{"compound": "Zr₃ScY₂N₆(010) surface", "space_group": "C2/m", "system": "14.7 Å thick", "method": "HSE", "mean density of states in a window of roughly ±0.2 eV centred on EF [states/eV per atom]": 0.318}
{"compound": "GaNi₇As₂", "space_group": "I4/mmm", "system": "Al at the As position, 1/10 substitution", "method": "HSE", "mean density of states in a window of roughly ±0.4 eV centred on EF [states/eV per atom]": 0.283}
{"compound": "NiZnMg₂O₄", "space_group": "Cmmm", "method": "HSE", "remark": "not the ground state", "cell volume per atom [Å³ per atom]": 9.4}
{"compound": "LiH₃NI", "space_group": "P2₁", "system": "neutral vacancy on the H sublattice (site 2 of 3), supercell size: 48 atoms", "method": "r²SCAN+D3(BJ)", "mean outward NN displacement Δr around the defect [Å]": 0.084, "maximum host-atom displacement [Å]": 0.615}
{"compound": "CdSrH₄F₈", "space_group": "F222", "method": "HSE", "theoretical density [g cm⁻³]": 3.654, "average nearest-neighbor distance [Å]": 1.319, "a [Å]": 5.602, "lattice constant b [Å]": 10.38, "c-axis length [Å]": 11.14, "mean interatomic distance between strontium and its 8 nearest neighbouring atoms [Å]": 2.507}
{"compound": "Ga₅NiIr₆", "system": "thin film exposing the (001) face, ~13 Å thick ({110} of the parent cubic lattice), outermost Ga replaced by Cd", "method": "DFT-LDA", "net magnetic moment μ [μB/atom]": 0.00}
{"compound": "delta′-dititanium nitride", "system": "Nb at the Ti position, doped with 12.5% niobium", "method": "GGA-PBEsol", "mean density of states in a window of roughly ±0.4 eV centred on EF [states/eV per atom]": 0.509}
{"compound": "SnCu₇", "space_group": "Fm3̄m", "system": "Sb at the Sn position, 1/4 substitution", "method": "HSE", "mean density of states in a window of roughly ±0.4 eV centred on EF [states/eV per atom]": 0.224}
{"compound": "chalcopyrite silver indium sulfide", "space_group": "I4̄2d", "system": "Al at the In position, 1/8 substitution", "experiment": "undoped AgInS2 (chalcopyrite, I-42d): band gap 1.9 eV (direct, at unspecified low temperature, electroreflectance)", "method": "HSE", "calculated widest band gap in the vicinity of the Fermi level [eV]": 1.654, "calculated ε(lowest unoccupied) − ε(highest occupied) [eV]": 1.654}
{"compound": "Fe6PdPt", "space_group": "P4/mmm", "method": "r²SCAN", "cell volume per atom [Å³ per atom]": 13.1}
{"compound": "SnZrSe₄", "space_group": "P2₁/m", "system": "atomically thin sheet, 2 monolayers", "method": "rVV10", "ionization potential (IP) [eV]": 6.01}
{"compound": "In₅CN₄", "space_group": "I4/m", "method": "v2-sregTM", "spectral reflectance at 589 nm [%]": 19.63, "n(589 nm)": 2.475, "k (589 nm)": 0.492, "n(193 nm)": 1.466, "k (193 nm)": 2.002}
{"compound": "Zn₃Ni₂Rh(101) surface", "space_group": "P4/mmm", "system": "5.5 Å thick", "method": "AM05", "mean density of states in a window of roughly ±0.2 eV centred on EF [states/eV per atom]": 0.723}
{"compound": "TlRuOCl₄", "system": "Te at the Cl position in a sheet, 1/16 substitution", "method": "GGA-PBEsol", "energy of substitution [eV]": 1.23}
{"compound": "Ti₂CoS₄(001) surface", "space_group": "C2/m", "system": "5.1 Å thick", "method": "r²SCAN", "average nearest-neighbor distance [Å]": 2.249, "distance between the top and bottom atomic planes of the slab [Å]": 4.443, "shortest interatomic contact [Å]": 2.188}
{"compound": "WMo3Cu2Al10", "space_group": "Cmmm", "system": "neutral Cu-on-Mo antisite (next to 12 Al), 32-atom cell, from the pure elements", "method": "GGA-PBEsol", "E_f [eV]": 1.37}
{"compound": "AlGaP₂(112̄0) surface", "space_group": "R3̄m", "system": "3.8 Å thick", "method": "HSE", "surface energy γ [J m⁻²]": 0.81}
{"compound": "GaPd₂Mn", "space_group": "I4/mmm", "method": "PBEsol+DMFT", "largest paramagnetic-state d-shell local moment at long times [μB]": 3.869, "max. d-shell μ_inst [μB]": 3.964}
{"compound": "AgGe₂P₃", "space_group": "Cc", "method": "r²SCAN", "mean interatomic distance between phosphorus and its 4 nearest neighbouring atoms [Å]": 2.386}
{"compound": "PdLi₂I₆", "space_group": "P3̄1m", "system": "atomically thin sheet, 2 monolayers", "method": "HISS+SOC", "electron affinity (EA) [eV]": 5.21}
{"compound": "CoRu₃Ca₂B₄", "space_group": "P4̄m2", "system": "N at the B position (next to 4 Ru), 1/16 substitution", "method": "r²SCAN+rVV10", "energy of substitution [eV]": 0.34}
{"compound": "AlB2-type hafnium diboride(101̄1) surface", "system": "19.2 Å thick", "method": "r²SCAN", "mean density of states in a window of roughly ±0.2 eV centred on EF [states/eV per atom]": 0.148}
{"compound": "Pb₃Se₂Te(112̄0) surface", "space_group": "P3̄m1", "system": "8.8 Å thick", "method": "vdW-DF3-opt2", "calculated E_gap [eV]": 1.02}
{"compound": "Al₂Ag₂TeSe₃", "space_group": "Fmm2", "method": "r²SCAN", "G_Hill [GPa]": 17.65, "Young's modulus E in the Hill approximation [GPa]": 47.84, "formation energy referenced to the P4̄m2 phases of AgAlSe₂ and AgAlTe₂ [meV/atom]": 9.186, "Poisson's ratio from the Hill-averaged bulk and shear moduli": 0.355, "polycrystalline longitudinal elastic wave velocity vl [km s⁻¹]": 3.938, "shear sound speed (polycrystalline) [km s⁻¹]": 1.865}